Calculated properties

crystal  space group  theory  result
TiNb4V  P-1, No. 2  DFT (r2SCAN)  bulk modulus 134 GPa
Y5Ni2Bi  I4/mcm, No. 140  DFT (r2SCAN)  unscreened plasma energy of free electrons 1.94 eV; least unscreened plasma energy over polarisations 1.88 eV; lowest plasmon 13.50 eV; plasmonic quality −ε1/ε2 at 633 nm 0.14; sunlight absorbed by an opaque piece 46 %; daylight through a 10 nm film 34 %
ZnIn2SnO6  R3  DFT (r2SCAN)  electron mass (in the ab plane) 0.21 m_e; electron mass (along c) 0.21 m_e
NaHgCrCl6  P-31c  r²SCAN+U+rVV10  nearest neighbours (Cr–Cl) 2.36 Å; nearest neighbours (Hg–Cl) 2.67 Å; nearest neighbours (Na–Cl) 2.79 Å
Rb7Au5O2  Immm  DFT (r2SCAN)  energy above hull 4 meV/atom; cohesive energy 2.67 eV/atom; density 6.11 g/cm³; formation energy with spin-orbit coupling -0.627 eV/atom
Rb3LiCr2Br9  P-3m1, No. 164  r²SCAN+U+rVV10  formation energy -1.49 eV/atom
LaMg2AuIn  I4mm  DFT (r2SCAN)  interband ε2 (3 eV) 7.5; interband ε2 (5 eV) 5.7
Ca4IrAg  C2/c, No. 15  DFT (r2SCAN)  plasma frequency 2.83 eV; rms Fermi velocity 4.07 ×10⁵ m/s; resistivity times mean free path 26.5 ×10⁻¹⁶ Ω m²; lowest plasma frequency 2.52 eV; highest plasma frequency 3.32 eV; resistivity times mean free path along best axis 19.4 ×10⁻¹⁶ Ω m²
CaY3Se4  Cmmm, No. 65  DFT (r2SCAN)  field gradient Vzz (Ca) 0.05 ×10²¹ V/m²; field gradient's asymmetry (Ca) 0.59; quadrupole coupling size (Ca) 0.049 MHz; highest NQR line (Ca) 0.010 MHz
C12H12Cl3NO2  P-1, No. 2  r²SCAN+rVV10  mean Bader charge (C) 0.31 e; mean Bader charge (H) 0.02 e; mean Bader charge (O) -1.14 e; mean Bader charge (N) -1.23 e; mean Bader charge (Cl) -0.18 e
Pt6In5B2  P-62m, No. 189  DFT (r2SCAN)  theoretical band gap 0.00 eV
Li3Nb6O11  P-3m1, No. 164  DFT (r2SCAN)  magnetisation 0.15 T; spin polarisation at Fermi level -95 %